Calculated properties

- amorphous SiO2 with 2.1 OSiMe3 and 2.1 OH per nm², surface C atom (bonded to 3 H and Si; 0.3 Å below the surface's top heavy atom; one of 9 alike): HSE06 ΔSCF on r²SCAN+rVV10 geometries (remark: its lab check passed, but had no case like this; one small patch, and a learned potential made the glass; the surface is metastable, as it has a lower form) core-level C 1s binding energy (from the vacuum level, calibrated to one measured line) 289.14 eV